With r²SCAN, we obtain for a neutral missing Mo atom in TiMo₂NbS₈ (#44) (supercell size: 24 atoms) a largest single-site spin moment (m_max) of 0.413 Bohr magnetons.

Calculations on La replacing Sc in cubic ScN (substitution level 1/16) with MACE-MPA-0 (machine-learned potential) yield a substitutional energy of 3.07 eV.

With HSEsol, we obtain for the (010) YHf₅N₆ surface (#12) (d_slab = 14.5 Å) (remark: doubtful: it includes the strain energy of another functional's geometry) a specific surface energy of 3.44 J m-2.

Calculations on a neutral Sn interstitial in Ba₂AgZn₃Sn₄ (#115) (supercell size: 30 atoms) with HSE yield a near-Fermi-level density of states (DOS, window half-width ≈ 0.4 eV) of 0.225 states/eV per atom.

With TM, we obtain for Lu substituting for Ba in BaTiO3 (Amm2) (12.5% Lu) a calculated largest energy gap near the Fermi level of 2.334 eV and a calculated HOMO-LUMO energy gap ΔEHL of 0.000 eV. When BaTiO3 (P4mm) is measured, the band gap is 3.3 eV (n-type).

Calculations on the (001) ordered Cd₀.₈Hg₀.₂O surface (#87) (d_slab = 9.4 Å) with GGA-PBEsol (remark: doubtful: the average over energy may be far from the value at the Fermi level itself, and can even change the other way) yield a near-Fermi-level density of states (DOS, window half-width ≈ 0.2 eV) of 0.311 states/eV per atom.

Calculations on the (10-10) surface of PdNi5 (P-62m) (15.1 Å film) with HSE yield a magnetic moment per atom of 0.80 μB per atom.

Calculations on Lu4Te3SO3 (C2) with r²SCAN yield a cell volume per atom of 21.4 Å³ per atom.

With HSE, we obtain for the (101) surface of Ba3Mg2 (P4/mmm) (12.6 Å film) an electron work function of 2.65 eV.

Calculations on CdHgZnTe3 (P3m1) with GGA-PBEsol yield a cell volume per atom of 32.2 Å³ per atom.

With DFT-LDA, we obtain for Cd₆Se₄TeS (#21) (remark: doubtful: the gap is so narrow that the bands may be inverted) an electron effective mass m* of 0.04 m₀.

Calculations on Y₂CoNiB₂N₂ (#115) with MS0 yield a near-Fermi-level density of states (DOS, window half-width ≈ 0.4 eV) of 0.310 states/eV per atom.

Calculations on NiNbO4 (I41md) with HSE yield a calculated largest energy gap near the Fermi level of 2.149 eV, a calculated HOMO-LUMO energy gap ΔEHL of 2.149 eV and a largest single-site spin moment (m_max) of 1.050 Bohr magnetons.

Calculations on the (010) surface of YScO4 (Cm) (5.3 Å film) with r²SCAN yield a CBM depth below vacuum of 1.29 eV.

Calculations on the (101) surface of PtTe (P42/mmc) (10.2 Å film) with SevenNet-0 (machine-learned potential) yield a specific surface energy of 0.40 J m-2.

With HSE, we obtain for a neutral C interstitial in Pd5Au (C2/m) (36-atom cell) a near-Fermi-level density of states (DOS, window half-width ≈ 0.4 eV) of 0.947 states/eV per atom.

Calculations on a neutral Cu-on-Nb antisite in NbRu₂Cu (#123) (supercell size: 32 atoms, reference: pure elements) with BEEF-vdW (remark: doubtful: it includes the strain energy of another functional's geometry) yield an energy of formation of 1.96 eV.

Calculations on the (010) Hg₂ZnS₃ surface (#36) (d_slab = 3.5 Å) with r²SCAN yield a specific surface energy of 0.24 J m-2.

With HSE, we obtain for Ba₂Cu₂TeSe₂ (#2) an a-axis lattice constant of 4.392 Å, a unit cell dimension b of 7.991 Å, a c lattice constant of 6.504 Å, a density ρ of 5.620 g/cm³, an average nearest-neighbour interatomic distance of 2.767 Å and a mean Te–neighbor distance (2 nearest neighbors) of 2.708 Å.

Calculations on Ni substituting for Cu in Cu2ZnSiSe4 (Pmn21) (1 in 8) with PET-OMat-S+D3(BJ) (machine-learned potential) yield a substitutional energy of 0.41 eV.

Calculations on Ti2Si (I4/mcm) with r²SCAN yield a near-Fermi-level density of states (DOS, window half-width ≈ 0.4 eV) of 0.557 states/eV per atom.

With r²SCAN, we obtain for the (110) surface of BaCuBi (I41md) (5.0 Å film) a CBM depth below vacuum of 3.10 eV.

With SOGGA11-X, we obtain for a neutral missing Cs atom in ordered Cs₀.₅Rb₀.₅CaBi (#99) (supercell size: 24 atoms) a largest single-site spin moment (m_max) of 0.304 Bohr magnetons.

Calculations on HfAgZn (#107) with r²SCAN yield a near-Fermi-level density of states (DOS, window half-width ≈ 0.4 eV) of 0.687 states/eV per atom.

With HSE, we obtain for the (001) surface of Hf2ZnC (Cmcm) (8.9 Å film) a near-Fermi-level density of states (DOS, window half-width ≈ 0.2 eV) of 0.319 states/eV per atom.

Calculations on Rh substituting for Sb (site 1 of 2) in hexagonal GeSb4Te7 (P-3m1) (1 in 12) with GGA-PBEsol yield a calculated HOMO-LUMO energy gap ΔEHL of 0.152 eV.

Calculations on N replacing O (site 7 of 7) in CsHS₂O₇ (#2) (substitution level 1/28) with N12-SX yield a calculated largest energy gap near the Fermi level of 4.666 eV, a calculated HOMO-LUMO energy gap ΔEHL of 2.984 eV, a total spin moment ms of the cell of 1 Bohr magnetons and a largest single-site spin moment (m_max) of 0.559 Bohr magnetons.

Calculations on ordered ZnIn₂Se₂.₅S₁.₅ (#6) with HSE06+D3(BJ) (remark: doubtful: it includes the strain energy of another functional's geometry) yield an alloy formation enthalpy from the R3m parent compounds ZnIn₂S₄ and ZnIn₂Se₄ of 2.266 meV atom⁻¹.

With HSE, we obtain for Cs₂RbMg₁₂As₉ (#65) a cell volume per atom of 26.8 Å³ per atom.

Calculations on the (010) Zn₃In surface (#63) (d_slab = 12.6 Å) with HSE12 yield a near-Fermi-level density of states (DOS, window half-width ≈ 0.2 eV) of 0.249 states/eV per atom.

With r²SCAN, we obtain for a neutral Mo vacancy in MoNi6Al (P4/mmm) (32-atom cell) a near-Fermi-level density of states (DOS, window half-width ≈ 0.4 eV) of 0.734 states/eV per atom.

With r²SCAN, we obtain for a neutral missing Sr atom in double perovskite Sr₂CoNbO₆ (#225) (supercell size: 40 atoms, reference: pure elements) an energy of formation of 10.92 eV.